sphalerite ZnSe, Zn-site Fe, total spin moment of 5 μB in the +1 charge state and 4 μB in the 0 charge state; DD-r²SCAN (remark: such values missed their lab check); PL band width W(0 K) for electron capture by the +1 state: 0.19 eV; PL FWHM (0 K, hole capture, initial charge 0): 0.18 eV
hexagonal La2O3 (space group P-3m1), Sn on La's site, net spin 0 μB at charge -1 and 1 μB at charge -2, in a metastable form at charge -1; DFT-r2SCAN (remark: one charge is never the lowest (negative U); one charge would lose its carrier to a band; the host also self-traps holes; such values missed their lab check); PL FWHM (0 K, hole capture, initial charge -2): 0.39 eV
alpha-Al2O3 (space group R-3c), C on O's site, net spin 1 μB at charge +3 and 0 μB at charge +2; HISS (remark: it has rearranged away from the named sites; such values missed their lab check); PL band width W(0 K) for electron capture by the +3 state: 0.88 eV; PL FWHM (0 K, hole capture, initial charge +2): 0.88 eV
diamond (C), pair made of Mg at a substitutional site and the vacancy, total magnetic moment 0 μB for q = 0 and 1 μB for q = -1, metastable configuration at q = -1; DD-r²SCAN (remark: may be a broken-symmetry spin state; such values missed their lab check); PL band width W(0 K) for electron capture by the 0 state: 0.26 eV; PL FWHM (0 K, hole capture, initial charge -1): 0.27 eV
monoclinic ZrO$_2$ (space group P2$_1$/c, #14), Zr-site Tc, total magnetic moment 2 μB for q = -3 and 1 μB for q = -4, metastable configuration at q = -3; HISS (remark: one charge is never the lowest (negative U); one vibration describes it poorly; the host also self-traps holes; such values missed their lab check); PL FWHM (0 K, hole capture, initial charge -4): 0.40 eV
sinoite (Si$_2$N$_2$O), Si-site Sb, total magnetic moment 1 μB for q = -2 and 0 μB for q = -3, metastable configuration at q = -2; HISS (remark: one charge is never the lowest (negative U); the same atoms are lower as another defect; such values missed their lab check); PL FWHM (0 K, hole capture, initial charge -3): 0.57 eV
rutile SnO$_2$, Sn-site Re, total spin moment of 0 μB in the +3 charge state and 1 μB in the +2 charge state; HISS (remark: such values missed their lab check); PL band width W(0 K) for electron capture by the +3 state: 0.52 eV
zinc-blende InP, In antisite on the P site, total spin moment of 2 μB in the 0 charge state and 1 μB in the -1 charge state; DD-r²SCAN (remark: such values missed their lab check); PL band width W(0 K) for electron capture by the 0 state: 0.14 eV; PL FWHM (0 K, hole capture, initial charge -1): 0.15 eV
monoclinic HfO$_2$, pair made of O-site N and an O monovacancy, on O bonded to 3 Hf at 2.08 Å on average and O bonded to 3 Hf at 2.08 Å on average, magnetization 0 μB per cell at charge +3 and 1 μB per cell at charge +2, not the lowest-energy form at charge +2; DFT-HSE06 (remark: one charge is never the lowest (negative U); the host also self-traps holes; such values missed their lab check); PL FWHM (0 K, hole capture, initial charge +2): 0.51 eV
wurtzite GaN, pair made of Ga-site In and a Ga monovacancy, total spin moment of 2 μB in the +1 charge state and 3 μB in the 0 charge state; DFT-r2SCAN (remark: the same atoms are lower as another defect; may be a broken-symmetry spin state; the spin is unsure; such values missed their lab check); PL band width W(0 K) for electron capture by the +1 state: 0.31 eV
3C-GaP, Ga-site vanadium, total spin moment of 2 μB in the 0 charge state and 3 μB in the -1 charge state; DFT-HSE06 (remark: such values missed their lab check); PL band width W(0 K) for electron capture by the 0 state: 0.15 eV; PL FWHM (0 K, hole capture, initial charge -1): 0.16 eV
CuAu-I ordered In$_{0.5}$Ga$_{0.5}$As, As antisite on the Ga site, total spin moment of 1 μB in the +1 charge state and 0 μB in the 0 charge state; DFT-HSE06 (remark: such values missed their lab check); PL FWHM (0 K, hole capture, initial charge 0): 0.11 eV
rutile TiO$_2$ (space group P4$_2$/mnm, #136), Ti-site Os, total spin moment of 2 μB in the +2 charge state and 3 μB in the +1 charge state; HISS (remark: depends on the cell's size; such values missed their lab check); PL band width W(0 K) for electron capture by the +2 state: 0.57 eV
α-quartz SiO$_2$ (space group P3$_2$21, #154), pair made of Si-site Ge and an O monovacancy, total magnetic moment 1 μB for q = +1 and 0 μB for q = 0, metastable configuration at q = +1; HISS (remark: one charge is never the lowest (negative U); such values missed their lab check); PL band width W(0 K) for electron capture by the +1 state: 0.78 eV
ordered Hf$_{0.5}$Zr$_{0.5}$O$_2$ (space group Pc, #7), pair made of Hf-site Ga and an O monovacancy, at an O site coordinated by 2 Hf and 1 Zr (mean distance 2.11 Å), magnetic moment 0 μB in charge state +1 and 1 μB in charge state 0, metastable configuration in charge state +1; DFT-HSE06 (remark: one charge is never the lowest (negative U); the host also self-traps holes; such values missed their lab check); PL FWHM (0 K, hole capture, initial charge 0): 0.55 eV
2H-WSe2 (space group P63/mmc), N on Se's site, net spin 1 μB at charge 0 and 0 μB at charge -1; HISS (remark: such values missed their lab check); PL band width W(0 K) for electron capture by the 0 state: 0.06 eV; PL FWHM (0 K, hole capture, initial charge -1): 0.06 eV
zinc-blende BAs, B-site Ge, total spin moment of 0 μB in the +1 charge state and 1 μB in the 0 charge state; DFT-r2SCAN (remark: one charge would lose its carrier to a band; such values missed their lab check); PL FWHM (0 K, hole capture, initial charge 0): 0.06 eV
wurtzite BeO (space group P63mc), vacancy of O, net spin 0 μB at charge 0 and 1 μB at charge -1; DD-r²SCAN (remark: one charge is never the lowest (negative U); such values missed their lab check); PL FWHM (0 K, hole capture, initial charge -1): 0.93 eV
wurtzite AlN, Al-site Tc, total spin moment of 5 μB in the -1 charge state and 4 μB in the -2 charge state; DFT-r2SCAN (remark: such values missed their lab check); PL FWHM (0 K, hole capture, initial charge -2): 0.46 eV
wurtzite ZnO (space group P6$_3$mc, #186), pair made of Zn-site Cu and a Zn monovacancy, total magnetic moment 2 μB for q = -1 and 1 μB for q = -2, metastable configuration at q = -1; DFT-r2SCAN (remark: such values missed their lab check); PL FWHM (0 K, hole capture, initial charge -2): 0.31 eV
monoclinic Ga$_2$O$_3$, Ga-site Au, Ga site with O coordination number 6 and average bond distance 2.00 Å, supercell moment 1 μB for charge -1, 0 μB for charge -2; HISS (remark: it has rearranged away from the named sites; one vibration describes it poorly; the host also self-traps holes; such values missed their lab check); PL FWHM (0 K, hole capture, initial charge -2): 0.41 eV
diamond cubic Si (space group Fd-3m), Pt on Si's site next to Sb on Si's site, net spin 1 μB at charge 0 and 0 μB at charge -1; DD-r²SCAN (remark: the spin is unsure; such values missed their lab check); PL FWHM (0 K, hole capture, initial charge -1): 0.11 eV
zinc-blende BN, B self-interstitial, total spin moment of 1 μB in the 0 charge state and 0 μB in the -1 charge state; DFT-r2SCAN (remark: such values missed their lab check); PL FWHM (0 K, hole capture, initial charge -1): 0.62 eV
zircon-type HfSiO$_4$, Hf-site Sn, total spin moment of 1 μB in the -1 charge state and 0 μB in the -2 charge state; DFT-r2SCAN (remark: one charge is never the lowest (negative U); such values missed their lab check); PL FWHM (0 K, hole capture, initial charge -2): 0.60 eV
rhombohedral LaAlO3 (space group R-3c), Mn on Al's site, net spin 4 μB at charge 0 and 5 μB at charge -1; DFT-r2SCAN (remark: such values missed their lab check); PL FWHM (0 K, hole capture, initial charge -1): 0.52 eV
zinc-blende GaAs (space group F-43m), Ga on As's site next to a vacancy of As, net spin 1 μB at charge -2 and 0 μB at charge -3, in a metastable form at charge -2; DD-r²SCAN (remark: one charge is never the lowest (negative U); the same atoms are lower as another defect; such values missed their lab check); PL band width W(0 K) for electron capture by the -2 state: 0.14 eV; PL FWHM (0 K, hole capture, initial charge -3): 0.10 eV
4H-SiC, pair made of Si-site P and a C monovacancy, carbon and silicon sites both quasi-cubic, net magnetic moments of 1 and 0 μB for charge states +2 and +1 respectively, charge state +1 in a metastable configuration; DFT-r2SCAN (remark: such values missed their lab check); PL band width W(0 K) for electron capture by the +2 state: 0.37 eV
zinc-blende AlAs, Al-site Cr, total spin moment of 3 μB in the 0 charge state and 4 μB in the -1 charge state; DFT-HSE06 (remark: such values missed their lab check); PL band width W(0 K) for electron capture by the 0 state: 0.14 eV; PL FWHM (0 K, hole capture, initial charge -1): 0.15 eV
diamond-cubic Ge, Pd at a substitutional site, total spin moment of 1 μB in the +1 charge state and 0 μB in the 0 charge state; DFT-r2SCAN (remark: the spin is unsure; one charge would lose its carrier to a band; such values missed their lab check); PL band width W(0 K) for electron capture by the +1 state: 0.02 eV
c-In$_2$O$_3$, In-site Au, In site in a shell of 6 O, mean radius 2.18 Å, charge states +1 and 0 with net moments of 1 μB and 0 μB respectively, the 0 state being metastable; DD-r²SCAN (remark: one charge is never the lowest (negative U); the host also self-traps holes; such values missed their lab check); PL FWHM (0 K, hole capture, initial charge 0): 0.45 eV
beta-Si$_3$N$_4$, pair made of Si-site C and Si-site C, total magnetic moment 1 μB for q = -1 and 0 μB for q = -2, metastable configuration at q = -2; HISS (remark: one charge is never the lowest (negative U); such values missed their lab check); PL FWHM (0 K, hole capture, initial charge -2): 0.76 eV
C-type Y$_2$O$_3$, Y-site Ge, Y site with O coordination number 6 and average bond distance 2.28 Å, supercell moment 0 μB for charge +1, 1 μB for charge 0; DFT-r2SCAN (remark: one charge is never the lowest (negative U); one vibration describes it poorly; the host also self-traps holes; such values missed their lab check); PL FWHM (0 K, hole capture, initial charge 0): 0.46 eV